First-principles data

At the DFT-PBE level, the (10-10) surface of wurtzite InN (P63mc) (9.3 Å film) shows an electron affinity of 4.78 eV. When InN (P63mc) is measured, the electron affinity is 5.8 eV (approximate).
At the SevenNet-l3i5 (machine-learned potential) level, the point defect Ge_Si (next to 5 Si and 5 W) in tungsten molybdenum silicide (W3MoSi8) (#47) (1 out of 16) shows a substitution energy of 0.72 eV.
At the DFT-PBE level, the (0001) surface of Hg3Li (P63/mmc) (12.0 Å film) shows a mean distance to the nearest neighbour of 3.049 Å, a distance between the film's outermost nuclei of 10.11 Å and a shortest distance between two atoms of 2.916 Å.
At the LDA+SOC level, a two-dimensional (2D) nanosheet of MoReS2Se2 (#8) (2-layer stack) (remark: doubtful) shows a work function of 4.34 eV.